Calculated properties

Formula; Symmetry; Case; Method; Remark; Result
dissociation of adsorbed CH2NCH into adsorbed CHNCH and H on Pt(111); -; -; rev-vdW-DF2; -; "dTS(C-H), breaking bond 1.56 Å; absolute value of the transition-state imaginary frequency, frozen slab 835 cm⁻¹; q_ads(TS), net Bader charge 0.05 e; ΔE_ZPE‡ for the forward reaction -0.17 eV"
the gas-phase abstraction IrH(PF3)4 + Cl → Ir(PF3)4 + HCl; -; -; transition-state theory with Eckart tunneling on ωB97M-V//ωB97X-D3(BJ); "not checked against measurements; in ωB97M-V at 300 °C it's limited by collisions, so only an upper bound; overstated, as the saddle lies below the reactants; strong spin-orbit coupling is left out"; "log₁₀ of the rate coefficient in cm³ molecule⁻¹ s⁻¹ at 100 °C in the high-pressure limit -9.4; log₁₀ of the rate coefficient in cm³ molecule⁻¹ s⁻¹ at 200 °C in the high-pressure limit -9.4; log₁₀ of the rate coefficient in cm³ molecule⁻¹ s⁻¹ at 300 °C in the high-pressure limit -9.5; log₁₀ of the rate coefficient in cm³ molecule⁻¹ s⁻¹ at 400 °C in the high-pressure limit -9.7"
elementary step RhCl(PF3)2* → Rh(PF3)2* + Cl* on O-covered Rh(111) with 5.1 preadsorbed O atoms per nm²; -; slab cell with a surface area of 1.57 nm²; r²SCAN+rVV10//rev-vdW-DF2; "the same calculation in rev-vdW-DF2 missed its lab check on clean surfaces' barriers; the barrier may be too high, as the path starts above the reactants' lowest state; the slab's lower magnetic state isn't used"; "activation energy (Ea) relative to the adsorbed reactant state 0.46 eV; TS energy vs. gas-phase reactant -2.63 eV; difference in gas-referenced transition-state energy between the covered and clean surfaces (covered − clean) 1.03 eV"
rutile GeO2; P42/mnm; Al(i) defect, [defect] = 1×10²⁰ cm⁻³, q = +3, ignoring scattering from mobile carriers; r²SCAN + T-matrix and Boltzmann transport; "this method missed its lab check on dopants that give free carriers; the defect's scattering is probably a little low"; "mean phonon relaxation rate due to defect scattering at 1.5 THz 4.7 ns⁻¹; mean phonon relaxation rate due to defect scattering at 2 THz 17 ns⁻¹; mean phonon relaxation rate due to defect scattering at 3 THz 110 ns⁻¹; mean phonon relaxation rate due to defect scattering at 4 THz 290 ns⁻¹; mean phonon relaxation rate due to defect scattering at 6 THz 160 ns⁻¹; mean phonon relaxation rate due to defect scattering at 8 THz 160 ns⁻¹"
A-La2O3; -; Ni(La) defect, charge -2, spin 1/2, about C1 symmetry, nucleus: La with 7 O at 2.37 to 2.74 Å and 1 Ni at 3.00 Å, 3.0 Å from the atom with the most spin; DD-PBE0 on HSE06 geometries; "hardly checked against measurements for such a metal; the isotropic part lacks core polarization"; "isotropic hyperfine constant a_iso of ¹³⁹La -5.97 MHz; ¹³⁹La dipolar hyperfine term A_dip (A∥ = A_iso + 2A_dip) -0.68 MHz"
unsupported 6-cation-layer (100) slab cleaved from ferroelectric o-HfO2 (Pca21); -; uncapped clean surfaces, c-axis polar; r²SCAN on r²SCAN+rVV10 geometries; "not checked against measurements; it may have no barrier to the lower form; only metastable"; "surface energy γ (mean of both faces) 1.7 J m-2; total energy relative to the bulk m-phase (P21/c) 508.9 meV per cation; absolute value of the vacuum-level discontinuity across the film 0.00 eV"
rhombohedral YOF; -; Se(F) defect; HSE06; "a further charge may be stable; not checked against measurements"; "highest stable charge state 5 e; lowest stable charge state -1 e"
O-precovered Ru(0001) (0.25 ML, hcp sites, 2×2); -; "surface Ru atom (bonded to H and 9 Ru, and to Si of the adsorbate; 1.2 Å below the adsorbate-free surface's top heavy atom) beside intact adsorbed SiH3(NEt2), adsorbate coverage of 0.99 per nm²"; RPBE ΔSCF on r²SCAN+rVV10 geometries; "its lab check passed, but had no case like this; at best metastable, as a reacted form is lower"; "Ru 3d5/2 core-level binding energy (CLBE, Fermi-level reference, aligned to one measured peak) 279.63 eV; ΔBE(Ru 3d5/2) vs. the substrate peak -0.37 eV"